Computed values

According to r2SCAN+rVV10, the etch step (*O)2Si(CH3)2 + H2O(g) → (*O)2Si(CH3)(OH) + CH4(g) (H2O replacing CH3) on amorphous SiO2 surface bearing 4.1 Si-CH3 groups per square nanometer (at the Si that starts bonded to O at 1.64, O at 1.65, C at 1.84 and C at 1.85 Å, whose 1.85 Å bond breaks, 1.45 nm² cell) (remark: one patch of a glass that a learned potential made; one site of one small amorphous model) has a Si-O distance at the transition state (a bond that the reaction forms) of 1.90 Å, a C-H distance at the transition state (a bond that the reaction forms) of 1.35 Å, an oxygen–hydrogen separation in the transition state for the bond that breaks of 1.23 Å, a silicon–carbon separation in the transition state for the bond that breaks of 2.19 Å and a lower bound on the imaginary frequency of the transition state of 1171 1/cm.
At the r2SCAN on r2SCAN+rVV10 geometries level, a free-standing (110) film of 6 cation layers cut from tetragonal (P42/nmc) ZrO2 (indexed on a 3.6 × 3.6 × 5.2 Å cell, at -1.5% biaxial strain, bare) (remark: not checked against measurements; it may have no barrier to the lower form; only metastable) shows a surface formation energy (mean of both faces, relative to the equally strained crystal) of 1.8 J m⁻², an energy difference ΔE relative to the undeformed monoclinic (P21/c) bulk crystal of 581.1 meV per cation and a vacuum-level difference ΔE_vac between the two sides (absolute value) of 0.01 eV.
At the ωB97M-V/C-PCM//B3LYP-D4 level, the aqueous cleavage of the Si-F bond of Si(OH)3-F by water (helped by NH4⁺) (3 further explicit waters, etchant at 1 mol/L, associative path) (remark: this method missed its lab check; the change with temperature is unreliable) shows a per-bond log10 TST rate (rate in s⁻¹) for 1 M etchant at T = 80 °C of -1.5.
According to r2SCAN, the inversion boundary (IDB* model) with (10-10) boundary plane in hexagonal ZnO (P63mc) (remark: not checked against measurements) has a fault energy per unit area of 167 mJ/m².